When KTlF2 in P4/nmm is calculated with HSE06, the calculated band-gap energy is 3.98 eV.